Calculated properties

Crystal & Space group & Case & Method & Remark & Result \\
\hline
Mo substituting for S in an isolated 2H-MoS$_2$ monolayer biaxially compressed by 2% & - & - & r2SCAN+rVV10 & - & ground-state charge for electron chemical potential at midgap 0.00 e \\
gaseous CoCl2(OH2) & - & name: aquadichlorocobalt & ωB97M-V//ωB97X-D3(BJ) & - & cobalt 3d content of the orbital containing the added electron in the fragmented negative ion 68 %; cobalt 4s content of the orbital containing the added electron in the fragmented negative ion 28 %; excess-electron orbital RMS radius, dissociated anion 1.2 Å \\
one nitrogen atom introduced into the amorphous W$_2$N structure & - & in one cell, at the highest saddle of the easiest endless path, with nearby atoms W 1.91, W 1.92, W 2.00 Å away & r²SCAN & a learned potential made the glass & Bader atomic charge q(N) -1.38 e; approximate V̄_N per atom 9.3 Å3; maximum host-atom displacement (N atom) 1.29 Å \\
gaseous Zr(SiCl3)Cl3 & - & - & PBE0-D3(BJ) & - & distance from the central Zr to the ligand Si atom 2.727 Å; distance from the central Zr to the ligand Cl atom 2.308 Å; IAO atomic charge at the Zr centre 1.14 e; Bader charge of the central Zr atom 2.19 e \\
α-cristobalite SiO$_2$(101) with 4.9 single Si-OH groups per nm² & - & reaction O-H* + Si(nPr)Cl3 → O-SiCl3* + C3H8 (first ligand exchange), 1.63 nm² cell & transition-state theory on rev-vdW-DF2//r2SCAN+rVV10 & r2SCAN+rVV10 missed its lab check on barriers & log10 of the surface reaction rate constant in s⁻¹, starting from the adsorbed state, at 300 °C -4.3; log10 of the surface reaction rate constant in s⁻¹, starting from the adsorbed state, at 400 °C -2.0 \\
clean AlN(10$\bar{1}$0) & - & C atom (bonded to 3 H and C; one of 2 alike) of intact adsorbed iPrOH, coverage 1.08 per nm² & HSE06 ΔSCF on r2SCAN+rVV10 geometries & its lab check passed, but had no case like this; at best metastable, as a reacted form is lower & C 1s XPS binding energy referred to the vacuum level of the surface before adsorption and calibrated to a single measured peak 290.60 eV \\
IGZO (InGaZnO$_4$) & P2/m, #10 & Ga-site Si complexed with an In-site vacancy, Ga and Zn ordered in rows, charge -1, spin 1/2, on the In site with 6 O at a mean 2.19 Å, about C1 symmetry, nucleus: Zn with 5 O at 1.96 to 2.18 Å, 2.02 Å from the atom with the most spin & PBEsol on HSE06 geometries & the isotropic part lacks core polarization & a$_{iso}$(⁶⁷Zn) -21.4 MHz; ⁶⁷Zn anisotropic hyperfine constant b (A∥ = a + 2b) 4.37 MHz \\
isolated Pt adatom on 1 ML pseudomorphic Ag/Pt(111) & - & - & RPBE & the same calculation in r2SCAN+rVV10 missed its lab check on metal adatoms; the added element's arrangement is assumed & ΔE$_{ads}$ from the free atom (negative = exothermic) -3.148 eV \\
ruthenium aluminide (RuAl) & Pm$\bar{3}$m, #221 & in shear on (123) along [11-1], other stresses relaxed & r²SCAN & not checked against measurements; run without spin, though a magnetic state lies lower at the highest stress; in r2SCAN an instability sets in before the peak & engineering shear strain at peak shear stress 26 % \\
amorphous Al2O3 with 7.2 F per nm² & - & surface Al atom (bonded to 3 O and F; 1.7 Å below the adsorbate-free surface's top heavy atom) beside reacted InMe3 (split into C2H6In (on F) and CH3 (on Al)), coverage 0.90 per nm² & r2SCAN+rVV10 & one small patch, and a learned potential made the glass; the surface is metastable, as it has a lower form; other products may be lower & shortest Al–O bond length 1.69 Å; largest bond length d(Al–O) 1.83 Å; interatomic distance between bonded Al and F atoms 1.73 Å \\
W & Im-3m & N trapped at a vacancy, vacancies in equilibrium, under 1 bar of N2, if no compound forms & r²SCAN & not checked against measurements & log10 of the equilibrium concentration of dissolved N in atoms per host atom at 100 °C -36.8; log10 of the equilibrium concentration of dissolved N in atoms per host atom at 400 °C -22.1; log10 of the equilibrium concentration of dissolved N in atoms per host atom at 800 °C -15.2 \\
diffusion of the O vacancy along the Σ13 (510)[001] symmetric tilt grain boundary in rock-salt MgO & - & charge 0 & PBEsol & not checked against measurements; not relaxed in its magnetic state & segregation energy relative to the same defect in bulk MgO (negative = favourable) -0.65 eV \\
silver (Ag) & Fm$\bar{3}$m, #225 & free-standing [110] NW (diameter 0.55 nm), 4 atoms per repeat, 300 K, current along the wire & PBEsol on rescaled r2SCAN geometries & not checked against measurements & G$_{ball}$ (ΔE$_F$ = -0.2 eV) 2.97 G₀; G$_{ball}$ (ΔE$_F$ = -0.1 eV) 3.00 G₀; G$_{ball}$ (ΔE$_F$ = +0.1 eV) 3.00 G₀; G$_{ball}$ (ΔE$_F$ = +0.2 eV) 3.04 G₀ \\
benzotriazole adsorbed on TiN(111), with a full layer of O in the places of the next N, and H on one O in three & - & coverage 1.08 per nm², intact & vdW-DF2 & not checked against measurements; an idealized termination & adsorption energy (negative if bound) -0.88 eV \\
β-silicon nitride & - & Si-site La & HSE06 & not checked against measurements & ZPL of the conduction-band-to-defect transition (initial charge state 0) 3.94 eV; reorganization energy for electron capture by the q = 0 defect 0.94 eV; average phonon energy ⟨ħω⟩ for electron trapping at a defect of charge 0 99 meV; Huang–Rhys factor (lower bound) for electron capture in the 0 charge state 9.5; classical electron capture barrier for charge state 0 2.40 eV; emission peak energy for radiative electron capture in charge state 0 3.00 eV \\
4H-silicon carbide & - & Cl interstitial, in the lowest form on its migration path & PBEsol & not checked against measurements & relaxation volume of the defect with charge +1, electron chemical potential at the VBM 16.4 Å3; relaxation volume at charge +1, Fermi level at the bottom of the conduction band 16.6 Å3 \\
gaseous Mg(OMe)⁻ & - & singlet, anion of: methoxomagnesium & ωB97X-D3(BJ) & - & distance between Mg and O 1.862 Å \\
clean (010) face of orthorhombic NiSi (Pnma, shortest axis b) & - & C atom (in CH3S; bonded to 3 H and S) of reacted MeSH (split into CH3S (on Si) and H (on Si)), coverage 0.89 per nm² & RPBE ΔSCF on r2SCAN+rVV10 geometries & its lab check passed, but had no case like this; the thin slab distorts; the surface is metastable, as it has a lower form; other products may be lower & C 1s XPS peak position on a Fermi-referenced binding-energy scale calibrated with one measured line 284.88 eV \\
the gas-phase dissociative ionization e⁻ + TaCl4(O2CH) → TaCl4 + O2CH⁺ (rearranged) + 2 e⁻ & - & - & r2SCAN-D4//ωB97X-D3(BJ) & not checked against measurements & thermochemical threshold E$_{th}$(0 K) 11.89 eV \\
Ti$_3$AuH$_3$ & Pm$\bar{3}$n, #223 & r2SCAN structure & HSE06 & - & ballistic-limit conductance per cross-sectional area, current crossing the (001) plane 0.233 ×10¹⁵ S/m²; ballistic-limit conductance per cross-sectional area, current crossing the (110) plane 0.242 ×10¹⁵ S/m²; ballistic-limit conductance per cross-sectional area, current crossing the (111) plane 0.247 ×10¹⁵ S/m² \\
amorphous multicomponent oxide with In, Ga and Zn cations in a mole ratio of 2:1:1 & - & Ga atom (bonded to 4 O; 3.85 Å from the defect) at an O vacancy (charge +2; the missing O was bonded to 3 In and 1 Zn; nearest metals Zn at 2.1 Å, In at 2.2 Å, In at 2.8 Å, In at 2.9 Å and Ga at 3.1 Å) & r²SCAN & not checked against measurements; a learned potential made the glass; includes a lasting rearrangement of the glass; without the cell's charged background, about 0.2 eV higher per unit of positive charge; with the core hole its sign may differ & initial-state chemical shift of the Ga 1s binding energy from its mean in the defect-free film 0.32 eV; initial-state Ga 1s core-level shift (CLS) from the same atom's binding energy in the pristine structure 0.42 eV \\
the gas-phase reaction AlMe(OH)2 → AlMe(OH) + OH & - & - & a collision-limit estimate on r2SCAN-D4//PBE0-D3(BJ) & not checked against measurements & log10 of an upper bound on the high-pressure rate constant in s⁻¹ at 200 °C -39.3; log10 of an upper bound on the high-pressure rate constant in s⁻¹ at 300 °C -29.3; log10 of an upper bound on the high-pressure rate constant in s⁻¹ at 400 °C -22.3 \\
dielectric stack of HfO$_2$ on nitrided SiO$_2$ on the (001) surface of silicon & - & Si atom (bonded to 4 Si at 2.35 to 2.40 Å; 1.6 Å into the Si from the Si/SiO2 interface at the channel's upper face) in a stack & PBEsol ΔSCF on HSE06 geometries & atoms' shifts narrowly missed their lab check; one small model of the interface; the frozen core made Si's shifts 12% too large in test molecules & Si 2p core-level shift with respect to the mean binding energy in the silicon interior -0.04 eV; initial-state Si 2p core-level shift with respect to the average line position in the Si interior -0.12 eV; screening contribution to the Si 2p binding energy shift relative to the average in the interior of the Si layer 0.08 eV \\
the gas-phase dissociative electron attachment e⁻ + AcOnBu → nBu⁻ + OAc & - & parent molecule: butyl acetate & B2GP-PLYP-D3(BJ)//ωB97X-D3(BJ) & not checked against measurements & thermochemical threshold E$_{th}$(0 K) 3.82 eV \\
H adsorbed on Rh(110) & - & 1.6 H atoms/nm², most stable site & rev-vdW-DF2 & this method missed its lab check on pure metals & dissociative adsorption energy of gaseous H$_2$ per H atom (negative for exothermic adsorption) -0.41 eV \\
gas-phase elimination of an atomic chlorine anion from RhHCl⁻ to leave RhH & - & - & ωB97M-V//ωB97X-D3(BJ) & not checked against measurements & dissociation energy (T = 0 K) 1.83 eV \\
single Rh atom on suspended monolayer h-BN with a six-atom nanopore (one ring missing), 6 rim atoms each saturated by one H & - & where it lands, in a periodic sheet of 72 atoms & r2SCAN+rVV10 & - & HOMO energy referenced to vacuum at the atom-bearing face -4.25 eV; bottom empty electronic level, measured from the vacuum level on the side where the atom sits -2.70 eV \\
WN & Pm-3m & Mn migration by the interstitial mechanism & RPBE on r2SCAN geometries & - & magnetic moment of Mn at the transition state 1.22 μB \\
clean Ru(0001) single-crystal surface & - & ordered monolayer of the thiol C11H24S (R-SH → RS* + ½ H2, R = undecyl) & rev-vdW-DF2 & not checked against measurements; a small difference, which magnifies errors & incremental reaction energy per added molecule (3.97 → 4.54 nm⁻², negative if exothermic) -2.8 eV; incremental reaction energy per added molecule (4.54 → 5.29 nm⁻², negative if exothermic) -2.8 eV \\
gas-phase dissociative electron attachment e⁻ + MoCp2 → MoCp⁻ + Cp & - & - & r2SCAN-D4//ωB97X-D3(BJ) & not checked against measurements & thermochemical threshold E$_{th}$(0 K) 4.07 eV \\
zinc oxide (ZnO) & - & Zn-site Sn complexed with a Zn-site vacancy, charge +1, spin 1/2, about C1 symmetry, nucleus: O with 4 Zn at 1.95 to 1.99 Å, 3.02 Å from the atom with the most spin & PBEsol on HSE06 geometries & - & a$_{iso}$(¹⁷O) -1.42 MHz; ¹⁷O anisotropic hfi parameter (A∥ − a)/2 -7.16 MHz; ¹⁷O C$_Q$ -0.57 MHz; spin density integrated over the atom's Voronoi cell 0.042 electrons \\
electron-induced dipolar dissociation of gaseous SOF$_4$ into F⁻ and SOF$_3$⁺ & - & - & CCSD(T)//ωB97X-D3(BJ) & not checked against measurements & thermochemical threshold E$_{th}$(0 K) 8.97 eV \\